| crystal | system | theory | remark | Δns in the atomic sphere relative to the same atom without the defect |
|---|---|---|---|---|
| InGaZnO4 in a low-density amorphous state at 5.53 g/cm³ | Zn atom (with a share of the trapped electrons; neighbours O at 1.91 and 2.03 Å; nearest metal Ga at 2.50 Å; 1.75 Å from the defect) at an O vacancy (charge 0; the missing O was bonded to 1 Ga and 3 Zn; nearest metals Zn at 1.7 Å, Ga at 1.8 Å, Zn at 2.2 Å, Zn at 3.3 Å and Zn at 3.5 Å) | DFT-r2SCAN | a learned potential made the glass | 0.14 |